First-principles data

crystal	space group	case	functional	remark	energy relative to the rutile structure [meV/atom]
rutile SnO2	P42/mnm	started as Imma	PBEsol	-	-0.04
α-quartz germanium dioxide	P3₂21	-	LDA (VWN)	doubtful: it includes the strain energy of another functional's geometry	144.4
anatase TiO2	I41/amd	-	MACE-MPA-0+D3(BJ) (machine-learned potential)	-	-3.61
cubic ZnF₂ (zinc fluoride)	Fm3̄m	-	revPBE+D3(BJ)	-	121.2
beta-magnesium hydride	Pa3̄	-	PET-MAD-S 1.6 (machine-learned potential)	-	26.01
MgF2	Imma	started as C2/m	PET-MAD-S 1.6 (machine-learned potential)	-	162.1